| compound | symmetry | case | functional | substitution energy [eV] |
|---|---|---|---|---|
| A15 W3Si | Pm-3n | Al substituting for Si, 1 in 8 | HSE06 | -0.2 |